When a Zr-site vacancy adjacent to an O-site vacancy in baddeleyite (zirconium dioxide) (charge -1, spin 1/2, on the O site with 3 Zr at a mean 2.09 Å, about C1 symmetry, nucleus: Zr with 7 O at 2.04 to 2.28 Å, 4.55 Å from the atom with the most spin) is calculated with PBEsol on HSE06 geometries (remark: this charge is never the stable one; the isotropic part is numerically unsure by about 3 MHz; the isotropic part lacks core polarization), the isotropic hyperfine parameter a for zirconium-91 is -2.44 MHz.